{"formula": "Ba2HfO4", "sg": "I4/mmm", "case": "interstitial Hf", "xc": "r2SCAN with HSE06 band edges", "remark": "further charges may be stable", "number of unpaired electrons per defect of charge +4": 0.00, "number of unpaired electrons per defect of charge +2": 0.00, "number of unpaired electrons per defect of charge +1": 1}
{"formula": "SrBe3O4", "sg": "P-62c", "case": "interstitial Be", "xc": "r2SCAN with HSE06 band edges", "number of unpaired electrons per defect of charge +2": 0.00, "number of unpaired electrons per defect of charge +1": 1, "number of unpaired electrons per defect of charge 0": 0.00, "number of unpaired electrons per defect of charge -1": 1}